Simulation summary

- CoNi3Si8 in Cmmm, Ge substituting for Si (next to 2 Co, 2 Ni and 6 Si), 1 in 16: PBEsol lattice parameter a 7.611 Å, b-axis lattice constant 10.74 Å, c-axis length 3.801 Å, average distance from the dopant site to its 10 nearest neighbors 2.556 Å, atomic volume change ΔΩ/Ω_0 1.145 %
- Ga2 In1 N6 Sc3 in P2/m: r²SCAN hole eff. mass (directional harmonic avg.) 0.601 m0